First-principles data

Crystal	Space group	Case	Functional	Remark	Displacement of Pd from the lattice site [Å]
C	Fd-3m	Pd on C's site, charge +2	r2SCAN	-	0.00
zincblende Ge0.5Si0.5	-	palladium-for-silicon substitution (Pd_Si), ordered model, charge q = 0	r2SCAN	rough, as its electronic state depends on the k-points	0.14